According to transition-state theory on r²SCAN+rVV10, the reaction RuO4 → RuO4* (between the inhibitors) at a full inhibitor layer of thiophene (bound by thiophene → C4H3S* + ½ H2; 4.7 per nm²) on bare copper(111) (1.48 nm² cell, gas at 10 Pa) (remark: not checked against measurements; from a constrained structure, not a true saddle; the adsorbed precursor is ionized, so this holds only at about one per cell; the inhibitors move aside, over an unknown barrier; the top may be a constrained point on the way into the layer; with estimated vibrations) has an Arrhenius activation energy referenced to the adsorbed state at 250 °C of 0.34 eV, a log₁₀ of the Arrhenius prefactor for the surface reaction starting from the adsorbed state, in s⁻¹, at 250 °C of 11.9 and a log10 of the first-order rate constant for reaction of the adsorbed species, in s⁻¹, at 250 °C of 8.6. At the r²SCAN+rVV10 level, the reaction Ru(cymene)(chd) → Ru(chd)* + cymene* (Ru(cymene)(chd) = (1,3-cyclohexadiene)(p-cymene)ruthenium) at a full inhibitor layer of aniline (bound by aniline → C6H6N* + ½ H2; 4.5 per nm²), less one molecule per cell, on bare (100) face of TiN (1.78 nm² cell) (remark: not checked against measurements; from a constrained structure, not a true saddle; the inhibitors move aside, over an unknown barrier) shows a TS energy relative to separated reactants of 4.46 eV and a change in transition-state energy on inhibition, inhibited minus uninhibited, most favourable site on each surface of 4.64 eV. According to r²SCAN+rVV10, the reaction Si-H* + Ru(EtCp)2 → Si-Ru(EtCp)* + EtCpH (Ru(EtCp)2 = bis(ethylcyclopentadienyl)ruthenium) at a full inhibitor layer of butanethiol (bound by BuSH + NH2* → C4H9S* + NH3; 3.4 per nm²), less one molecule per cell, on Si(100)-(2×1), with one NH2 and one H on each dimer, and every NH2 on the same side of the row (1.18 nm² cell) (remark: not checked against measurements) has a final-state energy with products adsorbed, relative to reactants at infinite separation of 0.25 eV. According to transition-state theory on optB88-vdW//r²SCAN+rVV10, tricarbonyl(cycloheptatriene)molybdenum adsorbed on a full inhibitor layer of butanal (bound by butanal → C4H7O* + ½ H2; 4.0 per nm²), less one molecule per cell, on bare tungsten(110) (1.48 nm² cell, gas at 10 Pa) (remark: not checked against measurements; the adsorbed molecule has taken so much charge that it has all but reacted; the inhibitors move aside, over an unknown barrier; with estimated vibrations) has a log10 of the equilibrium site occupancy (fraction of sites) by the intact molecule at 250 °C, neglecting reactions of 0.0. According to transition-state theory on HSE06-D3(BJ)//r²SCAN+rVV10, the reaction O-H* + MoCl5 → O-MoCl4* + HCl at a full inhibitor layer of trimethoxy(propyl)silane (bound by Si(nPr)(OMe)3 + H* → SiC5H13O2* + CH4O; 1.6 per nm²) on amorphous Ta2O5 with 4.7 OH per nm² (1.27 nm² cell, gas at 10 Pa) (remark: not checked against measurements; one patch of a glass that a learned potential made; the slab has a lower form; with estimated vibrations) has a lg(r_net / s⁻¹) per site, competing pathways excluded, T = 250 °C of -0.7, a lg(r_net / s⁻¹) per site, competing pathways excluded, T = 400 °C of -0.7 and a lg(r_net / s⁻¹) per site, competing pathways excluded, T = 550 °C of -0.6. At the transition-state theory on rev-vdW-DF2//r²SCAN+rVV10 level, MoCl5 adsorbed on hexagonal La2O3(0001) surface with a hydroxyl density of 10.0 OH/nm² (1.20 nm² cell, gas at 10 Pa) (remark: not checked against measurements; includes a rearrangement of the surface; the slab has a lower form; the surface has many forms, and lower ones may exist) shows a log10 of the equilibrium site occupancy (fraction of sites) by the intact molecule at 250 °C, neglecting reactions of 0.0. According to rev-vdW-DF2//r²SCAN+rVV10, tetrakis(dimethylamido)hafnium adsorbed on a full inhibitor layer of (dimethylamino)trimethylsilane (bound by SiMe3(NMe2) + H* → SiC3H9* + C2H7N; 3.1 per nm²), less one molecule per cell, on hydroxylated monoclinic HfO2(-111), with 2.3 terminal OH and 2.3 bridging OH per nm² (1.31 nm² cell) (remark: not checked against measurements; the reference layer relaxed to a lower form) has a ΔE_ads for the molecularly adsorbed state (negative = stable) of -0.57 eV. At the r²SCAN+rVV10 level, MoCl5 adsorbed on a full inhibitor layer of phenylphosphonic acid (bound by PhPO3H2 + OH* → PC6H6O3* + H2O; 3.6 per nm²) on a-Al2O3 with an OH site density of 7.2 sites/nm² (1.11 nm² cell) (remark: not checked against measurements; includes a rearrangement of the surface; one patch of a glass that a learned potential made; the slab has a lower form) shows a ΔE_ads for the molecularly adsorbed state (negative = stable) of -0.96 eV.